RuSi (Pm-3m), in biaxial tension in (111), equal strains in the plane, free along its normal
functional: r2SCAN
remark: not checked against measurements; in r2SCAN an instability sets in before the peak
theoretical strength σ_th under biaxial loading (first maximum of true stress vs. strain): 36.2 GPa
biaxial engineering strain ε_peak corresponding to the peak stress: 20 %
ideal biaxial strength normalised to the biaxial modulus (σ_max/M): 0.109

CoAl (Pm-3m), in biaxial tension in (110), equal strains in the plane, free along its normal
functional: RPBE
remark: not checked against measurements
theoretical strength σ_th under biaxial loading (first maximum of true stress vs. strain): 21.3 GPa
biaxial engineering strain ε_peak corresponding to the peak stress: 12 %